{"compound": "Nb2MoCo", "space_group": "Fm-3m", "system": "(110) surface, 4.4 Å film", "method": "optPBE-vdW", "WF [eV]": 4.45}